SmBiV₂W₂O₁₂ (space group P2₁, monoclinic) by Boltzmann equation in r2SCAN+U => share of the lattice thermal conductivity that is tunnelling between modes at 300 K by the Boltzmann equation in r2SCAN+U 18.87 %, mean width of the phonons, as a share of their frequency, in r2SCAN+U at 300 K 2.3 %
HoCuO₃ (space group Pnma, orthorhombic), temperature: 300 by DFT-HSE06 => lattice thermal conductivity along c at 300 K by the Boltzmann equation in HSE06 6.81 W/(m K)